| crystal | space group | system | method | result |
|---|---|---|---|---|
| rhombohedral Cd$_{2}$PCl | R3m | (11-20) slab, film 10.8 angstroms in thickness | HSE06+D3(BJ) | calculated E$_{gap}$ 1.65 eV |
| orthorhombic ordered Ga$_{0.5}$Al$_{0.5}$As | Pmc2$_{1}$ | - | DFT-LDA | average volume per atom 22.3 Å³ per atom |